## ScCr2Ga4 in I4/mmm
MACE-MPA-0 (machine-learned potential) results
lowest optical phonon at the zone centre (negative if imaginary): 92.26 cm⁻¹

## YZrCo2 in P4/mmm, No. 123
PBEsol results
lowest optical phonon at the zone centre (negative if imaginary): 88.89 cm⁻¹